DFT results

Q: What does r²SCAN+D3(BJ)-ATM give for the neutral point defect Vac(O) (4-fold site) in V6WO12 in R-3 (38-atom cell)?
A: The DOS near E_F (about ±0.4 eV) is 0.309 states/eV per atom, the spin polarization ratio near the Fermi energy is 90.12 %, the net spin magnetization integrated over the cell is 24 μ_B and the largest atomic spin magnetic moment is 1.639 μ_B.

Task: estimate the BEEF-vdW result for Ti2Rh in Cmcm.
Answer: DOS near E_F (about ±0.4 eV) 0.988 states/eV per atom

Task: estimate the r²SCAN+rVV10 result for Pt4NiAl2Co3 in Amm2.
Answer: DOS near E_F (about ±0.4 eV) 0.469 states/eV per atom, spin polarization ratio near the Fermi energy -45.53 % and largest atomic spin magnetic moment 2.077 μ_B

Task: estimate the DFT-PBEsol result for ScZrNi4Al2 in P-6m2.
Answer: DOS near E_F (about ±0.4 eV) 0.663 states/eV per atom, Hill shear modulus 54.48 GPa, Young's modulus (Voigt–Reuss–Hill average) 145.2 GPa, second-order elastic constant C11 227.5 GPa, second-order elastic constant C12 117.1 GPa and second-order elastic constant C13 102.8 GPa

Q: What does DFT-r2SCAN give for the point defect Bi(Sn) in paolovite (Pd2Sn) (1 in 8)?
A: The DOS near E_F (about ±0.4 eV) is 0.361 states/eV per atom.

Q: What does N12 give for Ru substituting for Rh (site 2 of 2) in Rh4CuAl5 in P4/mmm (1 in 16)?
A: The DOS near E_F (about ±0.4 eV) is 0.244 states/eV per atom.

Q: What does HSE12 give for the point defect W(Ta) in TaCrGaC in P-6m2 (1 in 8)?
A: The DOS near E_F (about ±0.4 eV) is 0.235 states/eV per atom, the spin polarization ratio near the Fermi energy is 40.64 %, the net spin magnetization integrated over the cell is 19.86 μ_B and the largest atomic spin magnetic moment is 2.726 μ_B.

Q: What does rev-vdW-DF2 give for ZrTe3 in P21/m?
A: The DOS near E_F (about ±0.4 eV) is 0.356 states/eV per atom.

Q: What does DFT-HSE06 give for BaZnGa in Pnma?
A: The DOS near E_F (about ±0.4 eV) is 0.591 states/eV per atom.

Task: estimate the MVS result for a neutral Mg-on-Rh antisite in Mg2RhAl3 in P63/mmc (36-atom cell).
Answer: DOS near E_F (about ±0.4 eV) 0.310 states/eV per atom

Q: What does SCAN+rVV10 give for MnGaGe in P4/nmm?
A: The DOS near E_F (about ±0.4 eV) is 0.450 states/eV per atom, the spin polarization ratio near the Fermi energy is -24.55 % and the largest atomic spin magnetic moment is 3.351 μ_B.
Experimentally, MnGaGe (P4/nmm) has an ordered moment of 1.66 μB (Cu2Sb type, for Mn, M(I) site).

Task: estimate the DFT-r2SCAN result for the point defect N(C) (site 3 of 4) in Ta5V2C7 in R-3m (14.3% N).
Answer: DOS near E_F (about ±0.4 eV) 0.415 states/eV per atom

Q: What does DFT-r2SCAN give for the neutral point defect Au(Ga) (4-fold site) in CaAuZnGa2 in Imm2 (25-atom cell)?
A: The DOS near E_F (about ±0.4 eV) is 0.376 states/eV per atom.

Q: What does rVV10 give for the point defect W(Mo) in MoPt2Cu in P4/mmm (1 in 8)?
A: The DOS near E_F (about ±0.4 eV) is 0.587 states/eV per atom.

Q: What does DFT-PBEsol give for the neutral point defect V(Ba) in BaScB2O6 in R-3 (40-atom cell)?
A: The DOS near E_F (about ±0.4 eV) is 0.535 states/eV per atom.

Task: estimate the vdW-DF-C09 result for the neutral point defect V(Ti) in ZrTi2TaGe2 in P4mm (24-atom cell).
Answer: DOS near E_F (about ±0.4 eV) 0.766 states/eV per atom